Calculated properties

## In2AlAsSb2 (space group P1)
r2SCAN meta-GGA results
lattice constant a: 4.441 Å
lattice constant b: 6.276 Å
lattice constant c: 7.654 Å
density: 5.163 g/cm³
mean distance to the nearest neighbour: 2.601 Å
mean distance from In to its 4 nearest neighbours: 2.765 Å

## Au3Sb2 (space group P-3m1)
SCAN+rVV10 results
density of states within about 0.2 eV of the Fermi level: 0.399 states/eV per atom

## Y2CI2 (space group P-3m1), freestanding sheet, 3 ML
optB86b-vdW results
mean electron effective mass: 0.31 electron masses

## CaF2 (space group Fm-3m), (311) surface, 6.5 Å film
r²SCAN+D4 results
electron affinity: 1.44 eV

## ScZr4 (space group C2/m), titanium incorporated on the zirconium sublattice, 1 of 24 replaced
r2SCAN meta-GGA results
lattice constant a: 10.15 Å
lattice constant b: 4.503 Å
lattice constant c: 7.184 Å
mean distance from the doped site to its 12 nearest neighbours: 3.156 Å
change in volume per atom: -0.883 %

## Sc2FeRuCo4C2 (space group I4/mmm)
GGA-PBEsol results
formation energy: -0.34 eV per atom

## BaV2O6 (space group P21/c), (010)-oriented surface, 10.6 Å thick layer
LDA+U results
electron affinity: 4.19 eV

## Y3CoTe (space group P21/m), (010)-oriented surface, 9.7 Å thick layer
OFR2 results
work function: 3.06 eV

## Cd3SeTe2 (space group Cc)
HSE06 hybrid DFT results
computed widest gap near the Fermi level: 1.410 eV
computed gap between filled and empty levels: 1.410 eV

## Ca2SbAt (space group R-3m), neutral vacant astatine site, 28-atom simulation cell, with respect to the elemental phases
r2SCAN meta-GGA results
formation energy: 3.83 eV

## Pb3Cd2S5 (space group C2/m), antimony incorporated on the lead sublattice (site 1 of 2), 1 of 9 replaced
PET-OMat-S (machine-learned potential) results
substitution energy: 0.97 eV

## Na2LiCoH6 (space group P-3m1), neutral Li-on-Co antisite, 60-atom cell
r²SCAN+rVV10 results
net spin moment of the cell: 2 μB
largest spin moment on one atom: 0.215 μB